formula, space group, case, theory, result
delafossite PtCoO2, -, "(11-20) surface, thickness t = 4.2 Å", DFT-PBEsol, WF 4.70 eV
monoclinic Al2GeSiO7, "Cm, no. 8", -, PBE0@PBE, calculated energy band gap 6.47 eV